{"compound": "Ca3Pd2Ga2", "space_group": "Pbcm", "system": "wavelength: 633, thickness: 10", "method": "PBEsol", "volume-normalized absorption cross-section of a small spherical particle in water, averaged over λ = 400–700 nm [μm² per μm³]": 34.5, "volume-normalized absorption cross-section of a small spherical particle in water, averaged over λ = 700–1350 nm [μm² per μm³]": 4.1, "imaginary part of the interband dielectric function averaged over 800–2500 nm": 46.3}
{"compound": "Sb4Te2S", "space_group": "R-3m", "method": "r2SCAN+rVV10", "volume-normalized absorption cross-section of a small spherical particle in water, averaged over λ = 400–700 nm [μm² per μm³]": 7.3}
{"compound": "Hf4Se", "space_group": "I-42d", "method": "r2SCAN", "volume-normalized absorption cross-section of a small spherical particle in water, averaged over λ = 400–700 nm [μm² per μm³]": 12.8}
{"compound": "BiScCa", "space_group": "P4/nmm", "system": "wavelength: 633, thickness: 10", "method": "r2SCAN", "volume-normalized absorption cross-section of a small spherical particle in water, averaged over λ = 400–700 nm [μm² per μm³]": 10.4, "volume-normalized absorption cross-section of a small spherical particle in water, averaged over λ = 700–1350 nm [μm² per μm³]": 5.6, "imaginary part of the interband dielectric function averaged over 800–2500 nm": 10.4}
{"compound": "Mg5Ga2", "space_group": "Ibam", "system": "wavelength: 633, thickness: 10", "method": "r2SCAN", "volume-normalized absorption cross-section of a small spherical particle in water, averaged over λ = 400–700 nm [μm² per μm³]": 7.2, "volume-normalized absorption cross-section of a small spherical particle in water, averaged over λ = 700–1350 nm [μm² per μm³]": 2.7, "imaginary part of the interband dielectric function averaged over 800–2500 nm": 32.3}
{"compound": "Zr3Sc2N4", "space_group": "P-3m1", "system": "wavelength: 633, thickness: 10", "method": "PBEsol", "volume-normalized absorption cross-section of a small spherical particle in water, averaged over λ = 400–700 nm [μm² per μm³]": 24.5, "volume-normalized absorption cross-section of a small spherical particle in water, averaged over λ = 700–1350 nm [μm² per μm³]": 7.9, "imaginary part of the interband dielectric function averaged over 800–2500 nm": 47.1}
{"compound": "LaCo5Ge3", "space_group": "Cmcm", "method": "r2SCAN", "volume-normalized absorption cross-section of a small spherical particle in water, averaged over λ = 400–700 nm [μm² per μm³]": 17.0}
{"compound": "Cu2GeS3", "space_group": "Imm2", "method": "r2SCAN", "volume-normalized absorption cross-section of a small spherical particle in water, averaged over λ = 400–700 nm [μm² per μm³]": 7.7}
{"compound": "Ti2ScO5", "space_group": "C2/c", "method": "r2SCAN", "volume-normalized absorption cross-section of a small spherical particle in water, averaged over λ = 400–700 nm [μm² per μm³]": 2.1}
{"compound": "Sc4CSb2", "space_group": "I4/mmm", "system": "wavelength: 633, thickness: 10", "method": "PBEsol", "volume-normalized absorption cross-section of a small spherical particle in water, averaged over λ = 400–700 nm [μm² per μm³]": 11.9, "volume-normalized absorption cross-section of a small spherical particle in water, averaged over λ = 700–1350 nm [μm² per μm³]": 9.2, "imaginary part of the interband dielectric function averaged over 800–2500 nm": 23.6}
{"compound": "Y4Si3", "space_group": "I-43d", "method": "r2SCAN", "volume-normalized absorption cross-section of a small spherical particle in water, averaged over λ = 400–700 nm [μm² per μm³]": 17.5}
{"compound": "Cr2AlC MAX phase", "space_group": "P63/mmc", "system": "wavelength: 633, thickness: 10", "method": "PBEsol", "volume-normalized absorption cross-section of a small spherical particle in water, averaged over λ = 400–700 nm [μm² per μm³]": 9.9, "volume-normalized absorption cross-section of a small spherical particle in water, averaged over λ = 700–1350 nm [μm² per μm³]": 7.0, "imaginary part of the interband dielectric function averaged over 800–2500 nm": 24.5}
{"compound": "FeNb8", "space_group": "R-3", "system": "wavelength: 633, thickness: 10", "method": "r2SCAN+rVV10", "volume-normalized absorption cross-section of a small spherical particle in water, averaged over λ = 400–700 nm [μm² per μm³]": 12.3, "volume-normalized absorption cross-section of a small spherical particle in water, averaged over λ = 700–1350 nm [μm² per μm³]": 3.2, "imaginary part of the interband dielectric function averaged over 800–2500 nm": 60.6}